| formula | theory | remark | result |
|---|---|---|---|
| a single Co adatom on Cu(111) with Zr in a quarter of its top layer | transition-state theory on r2SCAN+rVV10 | not checked against measurements; the adatom is metastable, as it's lower once it enters or rearranges the surface; a lower route may have been missed; functionals disagree on its spin; the added element's arrangement is assumed; the prefactor is assumed, and may be tenfold off | adatom-surface atom exchange rate per path at 25 °C 7.2 s⁻¹; adatom-surface atom exchange rate per path at 100 °C 1700 s⁻¹; adatom-surface atom exchange rate per path at 250 °C 840000 s⁻¹; adatom-surface atom exchange rate per path at 400 °C 2.6e+07 s⁻¹ |
| single Co adatom on Al(111) with Mn in a quarter of its top layer | transition-state theory on RPBE | not checked against measurements; a lower route may have been missed; a lower site may have been missed; the adatom is metastable, as it's lower once it enters or rearranges the surface; the adatom is partly embedded, or the surface buckles under it; functionals disagree on its spin; the added element's arrangement is assumed; the prefactor is assumed, and may be tenfold off; only a scale, as the barrier is under 3 kT | adatom-surface atom exchange rate per path at 400 °C 8.3e+11 s⁻¹ |